Computed values

Si (silicon), interstitial As atom (Asᵢ), in its lowest form at each charge | HSE06 (remark: it may have changed its form) | E_f(ε) − E_f(0) for charge state q = 0, biaxial strain ε = -2% in the (001) plane, most favorable orientation 68 meV